DFT results

According to HSE, SrMoF₆ (C2/m, No. 12) (+1.5% biaxial strain in the (100) plane) has a magnetization M of 0.25 Bohr magnetons per atom. According to GGA-PBEsol, W₄V₂CN₅ (P3m1, No. 156) has a bulk modulus B of 376 GPa.